First-principles data

1. methylated amorphous SiO₂ as a model for SiOCH, with 2.8 Si–CH₃ nm⁻² and 1.4 OH nm⁻², reaction O-H* + Ru(EtCp)2 → O-Ru(EtCp)* + EtCpH (Ru(EtCp)2 = bis(ethylcyclopentadienyl)ruthenium) at a full inhibitor layer of benzoic acid (bound by PhCOOH + OH* → C7H5O2* + H2O; 0.7 per nm²), 1.45 nm² surface unit cell, gas-phase pressure of 10 Pa: transition-state theory on optB88-vdW//r²SCAN+rVV10 (remark: not checked against measurements; an unconfirmed saddle; one patch of a glass that a learned potential made; the separated products may be too high; the slab may have a lower form; with estimated vibrations) log10 of the net rate per site in s⁻¹, ignoring competing reactions (150 °C) -19.3, log10 of the net rate per site in s⁻¹, ignoring competing reactions (250 °C) -14.8, log10 of the net rate per site in s⁻¹, ignoring competing reactions (350 °C) -11.8